Computed values

With r2SCAN, we obtain for ScCu2Si2 (I4/mmm) a mass per unit volume of 5.23 g/cm³, a ΔE vs. competing phases of -35 meV atom⁻¹, a cohesive energy (E_coh) of 4.76 eV atom⁻¹ and a DOS(EF) of 0.20 per eV per atom.
With r²SCAN+D4, we obtain for La3NS3 (#62) a mass per unit volume of 5.22 g/cm³ and a ΔE vs. competing phases of -24 meV atom⁻¹.